First-principles data

compound & case & functional & remark & activation barrier from the adsorbed reactant [eV] & reverse activation barrier from the separately adsorbed products [eV] \\
\hline
the reaction MoOCl4* → MoCl4* + O* on Mo(110) precovered with 5.3 Cl per nm² & 1.12 nm² cell & rev-vdW-DF2 & this method missed its lab check on clean surfaces' barriers; the layer rearranges into a higher form than its reference, and a lower one may exist; it may split as it lands; the saddle has no imaginary mode on a rigid slab; the barrier may be too low, as DFT didn't follow the whole path & 0.45 & 1.21 \\